{"compound": "cubic CoNi7", "space_group": "Fm-3m", "method": "DFT-r2SCAN", "wavelength at the reflectance minimum [nm]": 460, "dip reflectivity R_dip [%]": 64}
{"compound": "Ti8Sn2C3N3", "space_group": "P-3m1", "method": "DFT-r2SCAN", "wavelength at the reflectance minimum [nm]": 720, "dip reflectivity R_dip [%]": 58}
{"compound": "monoclinic Ag2HfNa2Te4", "space_group": "C2/m", "method": "r2SCAN+rVV10", "wavelength at the reflectance minimum [nm]": 400, "dip reflectivity R_dip [%]": 26}
{"compound": "tetragonal BaGaInPt2", "space_group": "P4/nmm", "method": "DFT-r2SCAN", "wavelength at the reflectance minimum [nm]": 440, "dip reflectivity R_dip [%]": 39}
{"compound": "rhombohedral Ga3TiZn3", "space_group": "R-3m", "method": "DFT-r2SCAN", "wavelength at the reflectance minimum [nm]": 750, "dip reflectivity R_dip [%]": 50}
{"compound": "HfCu5Zn7", "space_group": "Imm2", "method": "DFT-r2SCAN", "wavelength at the reflectance minimum [nm]": 400, "dip reflectivity R_dip [%]": 46}
{"compound": "Ni3AuSi6", "space_group": "R-3m", "method": "DFT-r2SCAN", "wavelength at the reflectance minimum [nm]": 560, "dip reflectivity R_dip [%]": 48}
{"compound": "tetragonal AuCa5Sn4", "space_group": "P4/mmm", "method": "DFT-r2SCAN", "wavelength at the reflectance minimum [nm]": 440, "dip reflectivity R_dip [%]": 38}
{"compound": "monoclinic Ca3Hf2P6Zr", "space_group": "C2/m", "method": "DFT-r2SCAN", "wavelength at the reflectance minimum [nm]": 420, "dip reflectivity R_dip [%]": 27}
{"compound": "hexagonal AlLaPd2", "space_group": "P63/mmc", "method": "DFT-r2SCAN", "wavelength at the reflectance minimum [nm]": 490, "dip reflectivity R_dip [%]": 35}
{"compound": "LaScIr2Al", "space_group": "I-4m2", "method": "DFT-r2SCAN", "wavelength at the reflectance minimum [nm]": 700, "dip reflectivity R_dip [%]": 45}
{"compound": "NdPdSn", "space_group": "P-62m", "method": "DFT-r2SCAN", "wavelength at the reflectance minimum [nm]": 510, "dip reflectivity R_dip [%]": 45}
{"compound": "orthorhombic Ce2Si7", "space_group": "Cmmm", "method": "DFT-r2SCAN", "wavelength at the reflectance minimum [nm]": 440, "dip reflectivity R_dip [%]": 63}
{"compound": "SrLaN4", "space_group": "C2", "method": "DFT-r2SCAN", "wavelength at the reflectance minimum [nm]": 390, "dip reflectivity R_dip [%]": 21}
{"compound": "orthorhombic Al5GaNi6", "space_group": "Cmmm", "method": "DFT-r2SCAN", "wavelength at the reflectance minimum [nm]": 620, "dip reflectivity R_dip [%]": 30}
{"compound": "cubic Cu2LiSi", "space_group": "Fm-3m", "method": "DFT-r2SCAN", "wavelength at the reflectance minimum [nm]": 560, "dip reflectivity R_dip [%]": 14}